harmonic transition-state theory on r2SCAN+rVV10//rev-vdW-DF2 predicts that the bond scission of adsorbed CH3C(O)CHC(CH2)O that gives CH3C(O)CHCCH2* and O* on molybdenum (321) (remark: the same calculation in rev-vdW-DF2 missed its lab check on barriers) has a lg(k_fwd/s⁻¹) at 200 °C of 5.2, a lg(k_fwd/s⁻¹) at 300 °C of 6.7, a lg(k_fwd/s⁻¹) at 400 °C of 7.8 and a log10 of the reverse rate constant in s⁻¹ at 300 °C, per site at unit coverages of -5.6.
harmonic transition-state theory on r2SCAN+rVV10//rev-vdW-DF2 gives surface decomposition of CH2CCHC* to CHCCHC* + H* on the Al termination of θ-CuAl2(001) (remark: the same calculation in rev-vdW-DF2 missed its lab check on barriers; the surface itself rearranges) a lg(k_fwd/s⁻¹) at 200 °C of -2.6, a lg(k_fwd/s⁻¹) at 300 °C of 0.2, a lg(k_fwd/s⁻¹) at 400 °C of 2.2 and a log10 of the reverse rate constant in s⁻¹ at 300 °C, per site at unit coverages of 8.3.
harmonic transition-state theory on rev-vdW-DF2 gives the reaction CH3* → CH2* + H* on Al/Ni-terminated NiAl(110) precovered with 8.5 CH3 per nm² (periodic surface cell of 0.94 square nanometres) (remark: this method missed its lab check on clean surfaces' barriers; the layer rearranges into a higher form than its reference, and a lower one may exist) a lg(k_fwd/s⁻¹) at 200 °C of 5.4, a lg(k_fwd/s⁻¹) at 300 °C of 6.8, a lg(k_fwd/s⁻¹) at 400 °C of 7.8 and a log10 of the reverse rate constant in s⁻¹ at 300 °C, per site at unit coverages of 8.0.
harmonic transition-state theory on optB88-vdW//rev-vdW-DF2 predicts that the bond scission of adsorbed CH3N(C)CHCH(O)N(CH)CH3 that gives CH3N(C)CH(O)CHN(C)CH3* and H* on cobalt (0001) (remark: the same calculation in rev-vdW-DF2 missed its lab check on barriers) has a lg(k_fwd/s⁻¹) at 200 °C of 12.0, a lg(k_fwd/s⁻¹) at 300 °C of 12.2, a lg(k_fwd/s⁻¹) at 400 °C of 12.4 and a log10 of the reverse rate constant in s⁻¹ at 300 °C, per site at unit coverages of 6.3.
harmonic transition-state theory on RPBE//rev-vdW-DF2 predicts that the reaction Ru(Me-amd)* + O* → Ru(CH3NC(CH3)NCH2)* + OH* on Ru(10-11) (Me-amd: N,N'-dimethylacetamidinate) has a log10 of the forward reaction rate per site in s⁻¹ at unit coverages and 200 °C of -2.2, a log10 of the forward reaction rate per site in s⁻¹ at unit coverages and 300 °C of 0.4, a log10 of the forward reaction rate per site in s⁻¹ at unit coverages and 400 °C of 2.2 and a log10 of the reverse rate constant in s⁻¹ at 300 °C, per site at unit coverages of -1.1.
harmonic transition-state theory on r2SCAN+rVV10//rev-vdW-DF2 predicts that the bond scission of adsorbed CHC(C)OH that gives CHC(C)O* and H* on rhodium (211) (remark: the same calculation in rev-vdW-DF2 missed its lab check on barriers; the slab's lower magnetic state isn't used) has a lg(k_fwd/s⁻¹) at 200 °C of 5.5, a lg(k_fwd/s⁻¹) at 300 °C of 6.8, a lg(k_fwd/s⁻¹) at 400 °C of 7.7 and a log10 of the reverse rate constant in s⁻¹ at 300 °C, per site at unit coverages of 6.3.
harmonic transition-state theory on r2SCAN+rVV10//rev-vdW-DF2 gives COOH(a) → CO(a) + OH(a), NiSi(111), Ni/Si termination (remark: the same calculation in rev-vdW-DF2 missed its lab check on barriers) a lg(k_fwd/s⁻¹) at 200 °C of 6.6, a lg(k_fwd/s⁻¹) at 300 °C of 7.8, a lg(k_fwd/s⁻¹) at 400 °C of 8.7 and a log10 of the reverse rate constant in s⁻¹ at 300 °C, per site at unit coverages of -0.3.
harmonic transition-state theory on RPBE//rev-vdW-DF2 gives the reaction MoBr2* + H* → MoBr* + HBr* on Si-terminated tetragonal MoSi2(112) a log10 of the forward reaction rate per site in s⁻¹ at unit coverages and 200 °C of -5.4, a log10 of the forward reaction rate per site in s⁻¹ at unit coverages and 300 °C of -2.2, a log10 of the forward reaction rate per site in s⁻¹ at unit coverages and 400 °C of 0.1 and a log10 of the reverse rate constant in s⁻¹ at 300 °C, per site at unit coverages of 10.4.
harmonic transition-state theory on optB88-vdW//rev-vdW-DF2 predicts that the reaction (EtCp)* → cyclo[C(CHCH3)CHCHCHCH]* + H* on Al/Co-terminated CoAl(110) (remark: the same calculation in rev-vdW-DF2 missed its lab check on barriers) has a lg(k_fwd/s⁻¹) at 200 °C of 10.2, a lg(k_fwd/s⁻¹) at 300 °C of 10.6, a lg(k_fwd/s⁻¹) at 400 °C of 10.8 and a log10 of the reverse rate constant in s⁻¹ at 300 °C, per site at unit coverages of 6.7.
harmonic transition-state theory on optB88-vdW//rev-vdW-DF2 predicts that CHOH* → HCO* + H* on Co/Si-terminated CoSi2(110) (remark: the same calculation in rev-vdW-DF2 missed its lab check on barriers) has a lg(k_fwd/s⁻¹) at 200 °C of 7.8, a lg(k_fwd/s⁻¹) at 300 °C of 8.6, a lg(k_fwd/s⁻¹) at 400 °C of 9.2 and a log10 of the reverse rate constant in s⁻¹ at 300 °C, per site at unit coverages of 4.6.
harmonic transition-state theory on optB88-vdW//rev-vdW-DF2 predicts that Al(CH2CHCH2)I(a) → AlI(a) + CH2CHCH2(a), IrAl(110), Al/Ir termination (remark: the same calculation in rev-vdW-DF2 missed its lab check on barriers) has a lg(k_fwd/s⁻¹) at 200 °C of 8.6, a lg(k_fwd/s⁻¹) at 300 °C of 9.3, a lg(k_fwd/s⁻¹) at 400 °C of 9.8 and a log10 of the reverse rate constant in s⁻¹ at 300 °C, per site at unit coverages of 6.1.
harmonic transition-state theory on rev-vdW-DF2 gives PO* → O* + P* on the Si-terminated (011) facet of RhSi (MnP structure type, axes b < a < c) (remark: this method missed its lab check on barriers) a lg(k_fwd/s⁻¹) at 200 °C of 2.3, a lg(k_fwd/s⁻¹) at 300 °C of 4.3, a lg(k_fwd/s⁻¹) at 400 °C of 5.6 and a log10 of the reverse rate constant in s⁻¹ at 300 °C, per site at unit coverages of 10.7.
harmonic transition-state theory on r2SCAN+rVV10//rev-vdW-DF2 gives the reaction TiCpCl3* → TiCl3* + (Cp)* on Si-terminated C54-TiSi2(111) precovered with 8.8 Cl per nm² (periodic surface cell of 1.36 square nanometres) (remark: the same calculation in rev-vdW-DF2 missed its lab check on clean surfaces' barriers; the surface itself rearranges; the layer rearranges into a lower form than its reference; counts from the reactant's rearranged layer; the top may be too high, as its layer is in a higher form than the reactant's; the search may have missed a lower arrangement of the layer; may include a further rebuilding of the surface; a lower path may have been missed; only an estimate, as no saddle converged; may be too fast, as any rise to the separated fragments isn't counted) a lg(k_fwd/s⁻¹) at 200 °C of -29.2, a lg(k_fwd/s⁻¹) at 300 °C of -21.7 and a lg(k_fwd/s⁻¹) at 400 °C of -16.4.
harmonic transition-state theory on r2SCAN+rVV10//rev-vdW-DF2 gives the reaction CH3NH2* → CH3* + NH2* on Si-terminated HfSi(210) (axes b < c < a) (remark: the same calculation in rev-vdW-DF2 missed its lab check on barriers) a lg(k_fwd/s⁻¹) at 200 °C of -10.2, a lg(k_fwd/s⁻¹) at 300 °C of -6.2, a lg(k_fwd/s⁻¹) at 400 °C of -3.4, a log10 of the reverse rate constant in s⁻¹ at 300 °C, per site at unit coverages of -5.6 and a log₁₀ of the surface reaction probability per collision from the gas phase at 300 °C of -9.2.
harmonic transition-state theory on optB88-vdW//rev-vdW-DF2 gives the reaction Ir(EtCp)(chd)* → Ir(cyclo[C(CHCH3)CHCHCHCH])(chd)* + H* on Ir(211) (chd: 1,3-cyclohexadiene) (remark: the same calculation in rev-vdW-DF2 missed its lab check on barriers; the saddle is mainly another motion than the bond's breaking) a lg(k_fwd/s⁻¹) at 200 °C of 8.7, a lg(k_fwd/s⁻¹) at 300 °C of 9.3, a lg(k_fwd/s⁻¹) at 400 °C of 9.8, a log10 of the reverse rate constant in s⁻¹ at 300 °C, per site at unit coverages of -2.5 and a log₁₀ of the surface reaction probability per collision from the gas phase at 300 °C of 0.0.
harmonic transition-state theory on r2SCAN+rVV10//rev-vdW-DF2 gives the reaction Al(N(CH3)2)(Me-amd)* → Al(N(CH3)2)* + Me-amd* on Al-terminated RuAl(100) (Me-amd: N,N'-dimethylacetamidinate) (remark: the same calculation in rev-vdW-DF2 missed its lab check on barriers) a lg(k_fwd/s⁻¹) at 200 °C of 6.3, a lg(k_fwd/s⁻¹) at 300 °C of 7.6, a lg(k_fwd/s⁻¹) at 400 °C of 8.5 and a log10 of the reverse rate constant in s⁻¹ at 300 °C, per site at unit coverages of 6.6.
harmonic transition-state theory on optB88-vdW//rev-vdW-DF2 gives Ta(CH3)2Cl2* → Ta(CH3)2Cl* + Cl* on the N-terminated ε-TaN(10-11) surface (remark: the same calculation in rev-vdW-DF2 missed its lab check on barriers) a lg(k_fwd/s⁻¹) at 200 °C of 13.0, a lg(k_fwd/s⁻¹) at 300 °C of 13.1, a lg(k_fwd/s⁻¹) at 400 °C of 13.1 and a log10 of the reverse rate constant in s⁻¹ at 300 °C, per site at unit coverages of 5.5.
harmonic transition-state theory on optB88-vdW//rev-vdW-DF2 predicts that CH3CH2CH(ads) → CH3CH2C(ads) + H(ads) on Si-terminated IrSi(011) (axes b < a < c) (remark: the same calculation in rev-vdW-DF2 missed its lab check on barriers) has a lg(k_fwd/s⁻¹) at 200 °C of 1.7, a lg(k_fwd/s⁻¹) at 300 °C of 3.8, a lg(k_fwd/s⁻¹) at 400 °C of 5.2 and a log10 of the reverse rate constant in s⁻¹ at 300 °C, per site at unit coverages of 6.9.
harmonic transition-state theory on RPBE//rev-vdW-DF2 predicts that the reaction NH2* + O* → NH* + OH* on Al-terminated γ-TiAl(110) (remark: the saddle has no imaginary mode on a rigid slab; a lower minimum lies just before the saddle) has a log10 of the forward reaction rate per site in s⁻¹ at unit coverages and 200 °C of 1.4, a log10 of the forward reaction rate per site in s⁻¹ at unit coverages and 300 °C of 3.4 and a log10 of the forward reaction rate per site in s⁻¹ at unit coverages and 400 °C of 4.7.
harmonic transition-state theory on rev-vdW-DF2 gives the reaction CH3CH2C* → CH3CHC* + H* on Si-terminated PtSi(011) (axes b < a < c) (remark: this method missed its lab check on barriers; the surface itself rearranges) a lg(k_fwd/s⁻¹) at 200 °C of 5.9, a lg(k_fwd/s⁻¹) at 300 °C of 7.1, a lg(k_fwd/s⁻¹) at 400 °C of 7.9 and a log10 of the reverse rate constant in s⁻¹ at 300 °C, per site at unit coverages of 3.9.
harmonic transition-state theory on optB88-vdW//rev-vdW-DF2 gives Al(CH3CH(CH2)CH3)3I* + TaI4* → Al(CH3CH(CH2)CH3)2I* + Ta(CH3CH(CH2)CH3)I4* on the Al-terminated Al3Ta(110) surface (remark: the same calculation in rev-vdW-DF2 missed its lab check on barriers; a lower path, on which other bonds change too, may exist; further bonds break past the saddle) a log10 of the forward reaction rate per site in s⁻¹ at unit coverages and 200 °C of -12.3, a log10 of the forward reaction rate per site in s⁻¹ at unit coverages and 300 °C of -8.1, a log10 of the forward reaction rate per site in s⁻¹ at unit coverages and 400 °C of -5.0 and a log10 of the reverse rate constant in s⁻¹ at 300 °C, per site at unit coverages of 0.4.
harmonic transition-state theory on rev-vdW-DF2 gives the reaction CHNH2* → NH2* + CH* on Al-terminated Al3Ti(110) (remark: this method missed its lab check on barriers) a lg(k_fwd/s⁻¹) at 200 °C of 8.2, a lg(k_fwd/s⁻¹) at 300 °C of 9.2, a lg(k_fwd/s⁻¹) at 400 °C of 9.9 and a log10 of the reverse rate constant in s⁻¹ at 300 °C, per site at unit coverages of -2.4.
harmonic transition-state theory on r2SCAN+rVV10//rev-vdW-DF2 gives SiFN(CH3)2* → SiN(CH3)2* + F* on the Si-terminated NbSi2(10-12) surface (remark: the same calculation in rev-vdW-DF2 missed its lab check on barriers) a lg(k_fwd/s⁻¹) at 200 °C of 3.0, a lg(k_fwd/s⁻¹) at 300 °C of 4.9, a lg(k_fwd/s⁻¹) at 400 °C of 6.3 and a log10 of the reverse rate constant in s⁻¹ at 300 °C, per site at unit coverages of 3.8.
harmonic transition-state theory on r2SCAN+rVV10//rev-vdW-DF2 predicts that the reaction CH2NH2* → CHNH2* + H* on Si-terminated ZrSi2(021) (axes c < a < b) (remark: the same calculation in rev-vdW-DF2 missed its lab check on barriers) has a lg(k_fwd/s⁻¹) at 200 °C of 0.0, a lg(k_fwd/s⁻¹) at 300 °C of 2.2, a lg(k_fwd/s⁻¹) at 400 °C of 3.8 and a log10 of the reverse rate constant in s⁻¹ at 300 °C, per site at unit coverages of 3.3.